Calculated properties

optB88-vdW//rev-vdW-DF2 run on AlH2Cl* → AlH2* + Cl* on Cu(111) (remark: this method puts whole depositions too far uphill) finished: ΔEr (each adsorbed species calculated separately) = 0.46 eV
LAK on r2SCAN geometries run on amorphous InGaZnO4 with a low mass density of 5.24 g cm⁻³, Ga atom (bonded to 4 O at 1.82 to 1.89 Å), defect-free, quenched sample 8 (remark: such values missed their lab check; a learned potential made the glass) finished: quadrupole interaction constant C_Q of the ⁷¹Ga nucleus = 11.4 MHz
HSE06 run on bixbyite indium sesquioxide, gallium-for-indium substitution (Ga(In)), charge +1, spin 1/2, on the In site with 6 O at a mean 2.18 Å, about C1 symmetry, nucleus: Ga with 6 O at 1.97 to 2.13 Å, part of the defect, 2.13 Å from the atom with the most spin finished: ⁶⁹Ga nuclear quadrupole coupling eQV_zz/h = 13.9 MHz, asymmetry parameter η = 0.42, spin-up minus spin-down electron count in the atom's Voronoi cell = -0.007 electrons, Ns↑ − Ns↓ in the atom's PAW sphere = -0.003 electrons, Np↑ − Np↓ in the atom's PAW sphere = -0.005 electrons, d-projected spin magnetization within the atom's PAW sphere = -0.001 electrons
rev-vdW-DF2 run on Co(CH3N(CH3)CH2CHN(CH3)CH3)* on Al/Co-terminated CoAl(110) finished: net QTAIM charge on the adsorbate = -0.31 e, work-function difference between the surface with and without the adsorbate, one adsorbate per 0.91 nm² = -2.14 eV, upper end of the adsorbate's harmonic vibrational spectrum = 3042 cm^-1
r2SCAN run on sapphire (aluminium oxide), indium-for-aluminum substitution (In(Al)), charge 0 (remark: such values missed their lab check, which had only other elements) finished: Al 2p XPS binding energy shift from the pristine host (initial-state approximation, one atom 2.8 Å away from the defect center) = 0.01 eV, mean initial-state Al 2p binding energy shift of 3 atoms at 2.9 Å from the defect centre, relative to the pristine crystal = 0.04 eV, mean initial-state Al 2p binding energy shift of 2 atoms at 3.2 Å from the defect centre, relative to the pristine crystal = -0.04 eV, Al 2p XPS binding energy shift from the pristine host (initial-state approximation, one atom 3.7 Å away from the defect center) = 0.07 eV
r2SCAN run on zirconium thallium carbide MAX phase, r2SCAN structure finished: (ρ₀λ)_a, constant mean free path = 16.0 ×10⁻¹⁶ Ω m², (ρ₀λ)_c, constant mean free path = 77.1 ×10⁻¹⁶ Ω m², resistivity scaling figure of merit ρλ (constant-λ approximation, from orientation-averaged σ) = 21.7 ×10⁻¹⁶ Ω m²
scalar-relativistic LDA run on cesium–iridium neutral-atom pair in isolation, lowest electronic state found, head-on collision, by centre-of-mass energy (remark: not checked against measurements; lacks spin-orbit coupling, which matters here) finished: minimum approach distance at an energy of 1 eV = 1.886 Å, minimum approach distance at an energy of 3 eV = 1.823 Å, minimum approach distance at an energy of 10 eV = 1.684 Å, minimum approach distance at an energy of 30 eV = 1.500 Å, minimum approach distance at an energy of 100 eV = 1.255 Å
HSE06-D3(BJ)//r2SCAN+rVV10 run on Si(100)(2×1)-I, one I atop each dimer atom, etch step (*Si)2(*SiI)SiI + HI(g) → (*Si)2SiI2 + *SiHI (HI breaking the Si-Si dimer bond), 1.18 nm² cell (remark: r2SCAN+rVV10 missed its lab check on barriers; a lower path may exist; includes the strain of a crowded layer) finished: activation energy from the adsorbed state = 2.31 eV, energy of the TS referenced to the separated reactants = 2.01 eV, activation energy of the reverse reaction, measured from an intermediate = 0.79 eV, largest cumulative energy rise between any state and a later one on the reaction pathway = 2.31 eV
rev-vdW-DF2//r2SCAN+rVV10 run on adsorbate-free c(4×4)β GaAs(001), reaction PH3(g) → PH2* + H* (dissociative adsorption) at the two atoms of one dimer (bare As and bare As), the dimer is the middle one of its block, 1.28 nm² cell (remark: not checked against measurements) finished: adsorption energy before reaction (negative if bound) = -0.25 eV
TASK run on Ga_Hf point defect close to the interface of amorphous HfO2 on amorphous InGaZn4O7, 0.7 Å into the amorphous HfO2 from interface 1, at a site bonded to 5 O (remark: one site in one model; the same calculation in HSE06 missed its lab check) finished: effective correlation energy U (negative for negative-U behavior), charge state 0 = -0.24 eV
ωB97M-V without VV10//ωB97X-D3(BJ) run on gaseous Si(nPr), name: propylsilicon finished: electric dipole moment = 1.25 D
HISS + one-dimensional multiphonon theory with HSE06 coupling run on monoclinic HfO2 (P21/c), C on O's site next to interstitial H, on the O site with 3 Hf neighbours at a mean 2.08 Å, net spin 0 μB at charge +1 and 1 μB at charge 0 (remark: it has rearranged away from the named sites; a lower electronic state was found; one charge is never the lowest (negative U); the carrier changes its orbital on the way; one vibration describes it poorly; from an extrapolated curve; other routes probably dominate; near or past the s-wave limit, so it only shows fast capture; such values missed their lab check badly, and real capture can be far faster) finished: direct NMP electron capture cross section, 300 K, charge state +1 = 3.7e-15 cm²
harmonic transition-state theory on optB88-vdW//rev-vdW-DF2 run on bond-breaking step that turns adsorbed AlHI2 into adsorbed AlHI plus iodine adatom on Al/Rh-terminated RhAl(110) (remark: the same calculation in rev-vdW-DF2 missed its lab check on barriers) finished: log10 of the reactive sticking probability at 300 °C = 0.0
PBE0-D3(BJ) run on gas-phase reaction Hf(N(CH3)2)3Cp → Hf(CH3NCH2)(N(CH3)2)Cp + HN(CH3)2 (remark: not checked against measurements) finished: enthalpy change for the reaction at 298 K = 215.0 kJ/mol, entropy of reaction at 298 K and 1 bar = 170 J/(mol K)
HSE06 on r2SCAN+rVV10 geometries run on Sr-doped layered hexagonal ZnO (16.7% of cation sites, layers held flat), stress-free, one quasi-random Zn40Sr8O48 cell (remark: this method missed its lab check) finished: computed energy gap (counting any defect levels) = 2.83 eV
r2SCAN+SOC run on hexagonal SrNi2Al9 (P6/mmm), r2SCAN structure finished: G/A (ballistic) across (0001) = 0.434 ×10¹⁵ S/m², G/A (ballistic) across (10-10) = 0.363 ×10¹⁵ S/m², G/A (ballistic) across (11-20) = 0.364 ×10¹⁵ S/m², G/A (ballistic) across (10-11) = 0.425 ×10¹⁵ S/m²
DD-PBE0 run on O vacancy that has trapped two H in amorphous In–Ga–Zn oxide of composition In:Ga:Zn = 3:1:1, mean over sites, Fermi level at the conduction band minimum, against ½O2 and ½H2 (remark: a learned potential made the glass; not checked against measurements) finished: E^f (q = +2) = 2.75 eV, E^f (q = 0) = 3.76 eV
r2SCAN+rVV10//rev-vdW-DF2 run on adsorbed oxygen atom on a rhodium (111) surface already bearing 1.3 acetylacetonate groups per square nanometer, 1.57 nm² cell, acac: acetylacetonate (remark: the same calculation in rev-vdW-DF2 missed its lab check on clean surfaces; the slab's lower magnetic state isn't used) finished: ΔE_form (ref. H2O(g) and H2(g)) = 0.18 eV
scalar-relativistic PBE0 run on yttrium–gold neutral-atom pair in isolation, lowest electronic state found, relative to the separate atoms (remark: not checked against measurements) finished: interatomic potential energy U(r) at r = 0.8 Å = 671.8 eV, interatomic potential energy U(r) at r = 0.9 Å = 406.6 eV, interatomic potential energy U(r) at r = 1 Å = 250.0 eV, interatomic potential energy U(r) at r = 1.1 Å = 156.5 eV, interatomic potential energy U(r) at r = 1.2 Å = 99.20 eV, interatomic potential energy U(r) at r = 1.3 Å = 63.35 eV
RPBE//rev-vdW-DF2 run on *Mo(NH2)(CO)2 → *Mo(NH2)(CO) + *CO on β-Mo2N(001) (Mo/N-terminated) (remark: this method puts whole depositions too far uphill; the surface itself rearranges) finished: ΔEr (each adsorbed species calculated separately) = 0.55 eV
HSE06 run on P on In's site in free-standing monolayer InSe (remark: such values missed their lab check) finished: ε(0/−) − Ev = 2.48 eV, Ec − ε(0/−) = -0.21 eV, ε(0/-1) − E_vac = -3.95 eV, ε(−/2−) − Ev = 2.59 eV, Ec − ε(−/2−) = -0.32 eV, ε(-1/-2) − E_vac = -3.85 eV
r2SCAN run on amorphous oxide of In and Ga in the atomic ratio 1:1, Ga atom (bonded to 5 O; 3.98 Å from the defect) at interstitial H (charge +1; as a hydroxyl; nearest metals Ga at 2.4 Å, In at 2.7 Å, Ga at 3.0 Å, Ga at 3.0 Å and In at 3.1 Å) (remark: not checked against measurements; a learned potential made the glass; without the cell's charged background, about 0.2 eV higher per unit of positive charge; with the core hole its sign may differ) finished: initial-state Ga 1s core-level shift (CLS) from the mean Ga binding energy in the defect-free film = -0.01 eV, initial-state Ga 1s core-level binding energy shift relative to the same atom in the defect-free structure = 0.17 eV
ωB97M-V//r2SCAN+rVV10 run on ZnF2(110), ligand transfer F* + AlCl(CH3)2 → CH3* + AlFCl(CH3), which hands CH3 to a top Zn atom (originally bonded to 5 F), 1.65 nm² cell (remark: r2SCAN+rVV10 missed its lab check on barriers; a higher saddle may lie on the way) finished: activation energy from the adsorbed state = 0.05 eV, energy of the TS referenced to the separated reactants = -2.08 eV, reverse barrier height referenced to the adsorbed products = 0.00 eV, overall barrier including desorption (largest rise from any state to a later one) = 2.50 eV
r2SCAN+rVV10 run on monoclinic (P21/c) Hf0.5Zr0.5O2 with V on 12.5% of the cation sites and N on 6.25% of the anion sites, stress-free, one quasi-random Hf14Zr14V4O60N4 cell finished: crystallographic density = 7.513 g cm⁻³, effective frequency of the polar phonons = 344 cm^-1